Calculated properties

formula; case; functional; remark; result
(101) face of α-cristobalite (SiO₂) bearing 4.9 single silanols (≡Si–OH) per square nanometre; "reaction Zn-O-H* + ZnEt2 → Zn-O-ZnEt* + C2H6 (next cycle's ligand exchange; following O-H* + ZnMe2 → O-ZnMe* + CH4 and then O-ZnMe* + H2O → O-Zn(OH)* + CH4; the grafted Zn is bonded to one O and one OH of the surface), cell area 1.63 nm²"; transition-state theory on HSE06-D3(BJ)//r²SCAN+rVV10; "r2SCAN+rVV10 missed its lab check on barriers; a barrierless path may exist; the reference surface relaxed to a lower form"; "log10 surface reaction rate constant (s⁻¹, from the adsorbed state, 300 °C) 3.2; log10 surface reaction rate constant (s⁻¹, from the adsorbed state, 400 °C) 4.6"
β-Si₃N₄(0001) with respective NH₂ and NH surface densities of 6.0 and 6.0 nm⁻²; "reaction B-N-H* + AlMe3 → B-N-AlMe2* + CH4 (next cycle's ligand exchange; following N-H* + BCl3 → N-BCl2* + HCl and then N-BCl2* + NH3 → N-BCl(NH2)* + HCl and then N-BCl(NH2)* + NH3 → N-B(NH2)2* + HCl; the grafted B is bonded to one NH of the surface), cell area 1.50 nm²"; transition-state theory on RPBE//r²SCAN+rVV10; r2SCAN+rVV10 missed its lab check on barriers; log10 surface reaction rate constant (s⁻¹, from the adsorbed state, 400 °C) 4.6